First-principles data

r2SCAN+rVV10 gives a free-standing (111) film of 4 cation layers cut from polar orthorhombic (Pca21) Hf0.5Zr0.5O2 (polar axis c, Hf and Zr in alternate planes, 1×2 cell, with 1 × (O²⁻ added on the positive face and O²⁻ taken off on the negative face) per 91 Å² cell) (remark: not checked against measurements) a mean d(M–O_2c) at the P⁻ surface of 2.01 angstrom, an average Bader charge of O bonded to 2 cations at the negative polar face of -1.27 e, a mean d(M–O_3c) at the P⁻ surface of 2.16 angstrom, an average Bader charge of O bonded to 3 cations at the negative polar face of -1.34 e, a mean d(M–O_4c) at the P⁻ surface of 2.18 angstrom and an average Bader charge of O bonded to 4 cations at the negative polar face of -1.34 e.
r2SCAN+rVV10 gives a slab model of the orthorhombic Pca21 HfO2 (001) surface (free-standing, 6 cation layers) (polar c axis, 1×2 supercell, 3 OH⁻ adsorbed on the positive surface and as many H⁺ on the negative surface per 52 Å² cell) (remark: not checked against measurements) a ⟨M–O⟩ bond length of 2-coordinated O at the positive polar (P⁺) termination of 1.99 angstrom, a mean Bader charge of 2-coordinate oxygen at the positively polarised face of -1.27 e, a ⟨M–O⟩ bond length of 3-coordinated O at the positive polar (P⁺) termination of 2.06 angstrom, a mean Bader charge of 3-coordinate oxygen at the positively polarised face of -1.29 e, a ⟨M–O⟩ bond length of 4-coordinated O at the positive polar (P⁺) termination of 2.20 angstrom and a mean Bader charge of 4-coordinate oxygen at the positively polarised face of -1.35 e.
r2SCAN+rVV10 predicts that a slab model of the orthorhombic Pca21 ZrO2 (001) surface (free-standing, 6 cation layers) (polar c axis, -3% in-plane biaxial strain, 1 OH⁻ on the P+ face and 1 H⁺ on the P− face per 25 Å²) (remark: not checked against measurements) has a ⟨M–O⟩ bond length of 2-coordinated O at the positive polar (P⁺) termination of 1.99 angstrom, a mean Bader charge of 2-coordinate oxygen at the positively polarised face of -1.29 e, a ⟨M–O⟩ bond length of 4-coordinated O at the positive polar (P⁺) termination of 2.19 angstrom, a mean Bader charge of 4-coordinate oxygen at the positively polarised face of -1.36 e, a mean bond length ⟨d⟩ between OH and its 2 cation neighbours on the face with positive bound charge of 2.22 angstrom and a mean net charge from Bader analysis of OH with 2 cation neighbours on the polarisation's positive face of -0.70 e.